vdW-DF2 predicts that HCOOH/(2×1)-O/Mo(110) with half a monolayer of threefold-site O (associative (non-dissociative) adsorption at 0.89 nm⁻²) (remark: at best metastable, as a reacted form is lower in r2SCAN+rVV10) has a shortest O-Mo bond length between adsorbate and surface of 2.33 angstrom.